First-principles data

crystal  system  theory  remark  length of the C–H bond [Å]  d_C-C [Å]  Δz above the uppermost heavy atom of the adsorbate-free surface [Å]
hydroxylated α-cristobalite SiO₂(101) (single silanols, 4.9 OH/nm²)  C atom (in C3H8O3V; bonded to 3 H and C; one of 2 alike) of the adsorbed product of the step O-VO(OiPr)2* + H2O → O-VO(OH)(OiPr)* + iPrOH (earlier: VO(OiPr)3 binds at O-H and loses OiPr as iPrOH), 0.61 nm⁻² coverage  r2SCAN+rVV10  the product may have lower forms  1.09  1.52  1.4